* amorphous mixed oxide of indium, gallium and zinc in the atomic proportions 1:3:2, Ga atom (bonded to 4 O; 3.18 Å from the defect) at an O vacancy (charge 0; the missing O was bonded to 2 In and 1 Ga; nearest metals In at 1.6 Å, Ga at 1.9 Å, In at 2.0 Å, Ga at 3.2 Å and Ga at 3.2 Å): HSE06 on r²SCAN geometries (remark: such values missed their lab check; a learned potential made the glass; the sign means little, as η is near 1) ⁷¹Ga quadrupole coupling C_Q (eQV_zz/h) 14.6 MHz
* surface reaction Si(CH₃)₂(OC(CH₃)(CHC(CH₃)(O)))(ads) → Si(CH₃)(OC(CH₃)(CHC(CH₃)(O)))(ads) + CH₃(ads) on Mo(110): harmonic transition-state theory on RPBE//rev-vdW-DF2 base-10 logarithm of the forward reaction rate constant in s⁻¹ at 200 °C 7.2, base-10 logarithm of the forward reaction rate constant in s⁻¹ at 300 °C 8.2, base-10 logarithm of the forward reaction rate constant in s⁻¹ at 400 °C 8.9, log10 of the reverse reaction rate per site in s⁻¹ at unit coverages and 300 °C 4.3
* step in which surface-bound Al(CH₃CH(CH₂)CH₃)3 and ScCl₃ react to leave Al(CH₃CH(CH₂)CH₃)3Cl and ScCl₂ bound to the (111) face of Al₃Sc terminated by aluminum and scandium: optB88-vdW//rev-vdW-DF2 (remark: the same calculation in rev-vdW-DF2 missed its lab check; only an estimate, as no saddle converged) reaction barrier referenced to the separately adsorbed reactants 1.03 eV
* clean TiN(100), reaction [C5H4N]* + Ru(PhEt)(Et-chd) → [C5H4N]Ru(PhEt)* + Et-chd (Ru(PhEt)(Et-chd) = (1-ethyl-1,4-cyclohexadiene)(ethylbenzene)ruthenium) at a full inhibitor layer of pyridine (bound by pyridine → C5H4N* + ½ H2; 4.5 per nm²), 1.78 nm² cell, gas at 10 Pa: transition-state theory on optB88-vdW//r²SCAN+rVV10 (remark: not checked against measurements; from a constrained structure, not a true saddle; its electronic state is in doubt; with estimated vibrations) Arrhenius activation energy of the reaction from the adsorbed state at 250 °C 6.09 eV, log10[k(250 °C)/s⁻¹] for the adsorbed precursor state reacting -44.8